Simulation summary

Y3RuAl3Sn2 in P31m was studied in optB86b-vdW, where its density of states within about 0.4 eV of the Fermi level equals 0.386 states/eV per atom.
Ge14Sb2Se19 in P1 (middle pair) was studied in rVV10, where its density of states within about 0.4 eV of the Fermi level equals 0.449 states/eV per atom.
Within HSE06 hybrid DFT, an Au_Mg center (14-fold site) in Al2Mg6Ba in P4/mmm (4.17% Au) is found to have a density of states within about 0.4 eV of the Fermi level of 0.357 states/eV per atom.
Within DFT (PBEsol), Sn2Ni9Sb in I4/mmm is found to have a density of states within about 0.4 eV of the Fermi level of 0.873 states/eV per atom.
Within HSE06 hybrid DFT, Zn substituting for Co in CoPt3 in I4/mmm (1 in 8) (remark: doubtful: the run may have ended in a false, metastable or unconverged electronic or spin state) is found to have a density of states within about 0.4 eV of the Fermi level of 0.599 states/eV per atom, a spin polarisation near the Fermi level of -36.93 %, a net spin moment of the cell of 26.29 μB and a largest spin moment on one atom of 2.492 μB.
A neutral Ge_i center in Pd6BaGe4 in P-6m2 (33-atom cell) was studied in HSE06 hybrid DFT, where its density of states within about 0.4 eV of the Fermi level equals 0.329 states/eV per atom.
Within DFT (PBEsol), a Fe_Co center in SnCo2La5 in Fmmm (1 in 8) is found to have a density of states within about 0.4 eV of the Fermi level of 1.010 states/eV per atom.
T2-Ta5B2Si in I4/mcm was studied in r2SCAN+rVV10+SOC, where its density of states within about 0.4 eV of the Fermi level equals 0.315 states/eV per atom.
A neutral Au vacancy (site 3 of 3) in Ca2MgAu4Ga3 in P-4m2 (30-atom cell) was studied in r2SCAN meta-GGA, where its density of states within about 0.4 eV of the Fermi level equals 0.424 states/eV per atom.
Within r2SCAN meta-GGA, a Ti_Hf center in ZnHf2 in I4/mmm (1 in 18) is found to have a density of states within about 0.4 eV of the Fermi level of 0.644 states/eV per atom.
Ti substituting for Hf in Hf3N in R-3c (1 in 24) was studied in DFT (PBEsol), where its density of states within about 0.4 eV of the Fermi level equals 0.661 states/eV per atom.
A Ga_Zn center (site 3 of 3) in Zn4PdBa2Ge3 in C222 (1 in 12) was studied in r2SCAN+SOC, where its density of states within about 0.4 eV of the Fermi level equals 0.276 states/eV per atom.
Within HSE06 hybrid DFT, a neutral V_Au center in Zn3CuAu2Sc3 in P31m (27-atom cell) is found to have a density of states within about 0.4 eV of the Fermi level of 0.494 states/eV per atom.
Br substituting for Te (site 1 of 2) in Sc4AsTe3 in I4/mmm (1 in 12) was studied in HSE06 hybrid DFT, where its density of states within about 0.4 eV of the Fermi level equals 0.431 states/eV per atom.
Within r2SCAN meta-GGA, a neutral V_Si center in Ti4SiC2As in P-6m2 (32-atom cell) is found to have a density of states within about 0.4 eV of the Fermi level of 0.527 states/eV per atom.
Within r2SCAN+rVV10+SOC, a Ru_Rh center in Al2Cu2NiRhHf2 in P-4m2 (1 in 4) is found to have a density of states within about 0.4 eV of the Fermi level of 0.495 states/eV per atom.
Within HSE06 hybrid DFT, an As_Nb center in A15 Nb3Ge (1 in 24) is found to have a density of states within about 0.4 eV of the Fermi level of 0.631 states/eV per atom.
Within r2SCAN meta-GGA, BiIn5Mg2 in Pbam is found to have a density of states within about 0.4 eV of the Fermi level of 0.416 states/eV per atom.
A Pb_In center in InLa7 in Fm-3m (1 in 4) was studied in BEEF-vdW, where its density of states within about 0.4 eV of the Fermi level equals 1.633 states/eV per atom.
Within HSE06 hybrid DFT, Ga12NiLu4 in Im-3m (remark: doubtful) is found to have a density of states within about 0.4 eV of the Fermi level of 0.181 states/eV per atom.
Within r2SCAN meta-GGA, Sn3In in I4/mmm (remark: doubtful) is found to have a density of states within about 0.4 eV of the Fermi level of 0.479 states/eV per atom.
A neutral V_Ag center (8-fold site) in AlGa4Ag3Ca2 in P-4m2 (30-atom cell) was studied in HSE06 hybrid DFT, where its density of states within about 0.4 eV of the Fermi level equals 0.382 states/eV per atom.
Within HSE06 hybrid DFT, ordered Al0.625Ga0.375P0.5As0.5 in P1 is found to have a density of states within about 0.4 eV of the Fermi level of 0.217 states/eV per atom.
Within r2SCAN meta-GGA, a neutral V_Ti center (site 2 of 3) in Ti6HfSiC4 in P-6m2 (48-atom cell) is found to have a density of states within about 0.4 eV of the Fermi level of 0.423 states/eV per atom.